DFT results

1. Rb₂NaMnO₄ (101̄) surface (space group No. 11), top layer Rb, then O, from the bulk band edges: HSE06 E_vac − E_CBM 0.52 eV
2. MgCd4Te5 (space group I-4m2), Mg vacancy, in the growth that favours it most: r2SCAN+rVV10 with HSE06 band edges (remark: further charges may be stable) formation energy in the +2 charge state with the Fermi level at the valence band maximum 1.80 eV, formation energy in the 0 charge state with the Fermi level at the valence band maximum 2.18 eV, formation energy in the -1 charge state with the Fermi level at the valence band maximum 2.42 eV, formation energy in the -2 charge state with the Fermi level at the valence band maximum 3.16 eV
3. FeAuF6 (space group R-3), (11-20) surface, ending in F over F and F, from the bulk band edges: HSE06 E_vac − E_CBM 7.33 eV
4. Pd4S0.25Se0.75 (space group P-421c), random alloy: r2SCAN mean atomic volume 15.6 Å^3/atom
5. Ba2ZnSbP (space group P21/m), (100) surface, ending in P over Ba, from the bulk band edges: r2SCAN+rVV10 VBM depth below vacuum 3.04 eV
6. GdGaO3 (space group Pnma), (001) surface, ending in O over 2 O and Gd: r2SCAN energy of occupied surface states above the valence band maximum 0.15 eV, energy separation of unfilled surface states below the conduction-band bottom 1.43 eV, scalar surface stress ½ Tr f (positive if tensile) 4.0 N/m
7. ScF₃ (space group No. 221), O dopant on a F site (O_F): r2SCAN with HSE06 band edges 0–0 transition energy for electron capture starting from charge state 0 4.65 eV, relaxation energy for electron capture in charge state 0 2.07 eV, average phonon energy ⟨ħω⟩ for electron trapping at a defect of charge 0 54 meV, S (Huang–Rhys, lower bound) for e⁻ capture at q = 0 38.5, classical electron capture barrier for charge state 0 0.80 eV, PL peak position for radiative electron capture by the 0 charge state 2.57 eV
8. Ba₆PtRu₂O₁₂Cl₂ (101̄0) surface (space group No. 164), top layer Ba₃OCl, then O: r2SCAN change in distance of the outermost O atoms from the slab midplane on relaxation 0.06 Å, change in distance of the outermost Cl atoms from the slab midplane on relaxation -0.25 Å
9. 4H-SiC (space group P63mc), Si on C's site next to interstitial F: r2SCAN E_bind (Si_C⁰ + Fᵢ⁺ -> (Si_C–Fᵢ)⁺, positive = bound) 1.55 eV, E_bind (Si_C⁰ + Fᵢ⁻ -> (Si_C–Fᵢ)⁻, positive = bound) 0.26 eV
10. WFe2 (space group P63/mmc), dilute S solute: r2SCAN (remark: it replaces Fe; with a chemical potential of 0.0 eV for the replaced atom) ΔH_sol (elemental solute reference) 0.25 eV
11. ordered In₀.₇₅Ga₀.₂₅P (210) surface (space group No. 215), top layer P, then InGa, from the bulk band edges: r2SCAN VBM depth below vacuum 5.14 eV
12. orthorhombic Li₃AlF₆, Li vacancy (V_Li), under growth conditions most conducive to the defect, on the 4a site at (0.13, 0.65, 0.49): r2SCAN with HSE06 band edges (remark: further charges may be stable) formation energy with the Fermi level at midgap -1.63 eV